Simulation summary

(112̄0) rhombohedral ordered Hg₀.₅Cd₀.₅S surface [R3m], terminated by HgCdS₂ over HgCdS₂, from the bulk band edges; hybrid DFT (HSE06); ionization energy: 6.28 eV
tetragonal zircon BVO [I4₁/amd], Bi–V antisite pair, charge: 0; DFT (r2SCAN); close anti-site pair energy: 4.05 eV
(010) monoclinic BaRh₂Si₉ surface [C2/c], terminated by a half-occupied layer of Si over Ba, from the bulk band edges; DFT (r2SCAN); ionization energy: 4.75 eV
tetragonal Sc₂TiRh₅B₂ [P4/mbm], V(B)⁰, B-rich; DFT (r2SCAN); formation energy before geometry optimization: 1.17 eV; ΔM_net: 0.0 μ_B
tetragonal ordered CdTe₀.₅Se₀.₅ [I4̄2d], Hᵢ; DD-RSH-CAM; (-1/+1) level relative to the valence band maximum: 1.67 eV; (-1/+1) level's depth below the conduction band minimum: 0.21 eV
BaZrN2 [P4/nmm], interstitial N, in the growth that favours it most; r2SCAN with HSE06 band edges; formation energy E_f of the defect with charge -3 for a Fermi level at the top of the valence band: 8.74 eV
(0001) rhombohedral LiTbSe₂ surface [R3̄m], terminated by a half-occupied layer of Li over Se; DFT (r2SCAN) (remark: 4f levels left out); half the trace of the surface stress tensor (tensile positive): -0.4 N/m
YSbSe3 [P21/m]; hybrid DFT (HSE06); calculated monolayer band gap: 1.46 eV